Q: What does DFT (r2SCAN) give for SnTiAg2S4 [Pmn2_1, orthorhombic]?
A: The electron mass parallel to the c-axis is 0.97 m_0, the a-axis electron effective mass is 1.0 m_0 and the electron effective mass along b is 10 m_0.

Q: What does r2SCAN+U+rVV10 give for RbPbMn2Cl8 [P-3]?
A: The electron effective mass in the ab plane is 1.3 m_0 and the electron mass parallel to the c-axis is 0.48 m_0.